Within PBEsol, a (10$\bar{1}$0)-oriented InSc$_{2}$N$_{3}$ surface in P$\bar{3}$m1, No. 164 (film 11.1 angstroms in thickness) is found to have a surface energy of 2.92 J/m².
a (101)-oriented Pb$_{2}$Pd surface in I4/mcm, No. 140 (film 4.5 angstroms in thickness) was studied in PBE, where its surface energy equals 0.47 J/m².
Within PBEsol, the (100) surface of BaHCl in P4/nmm (8.7 Å film) is found to have a surface energy of 0.47 J/m².
The (110) surface of chalcopyrite CuGaSe2 in I-42d (3.9 Å film) was studied in vdW-DF2 (remark: doubtful: it includes the strain energy of another functional's geometry), where its surface energy equals 0.30 J/m².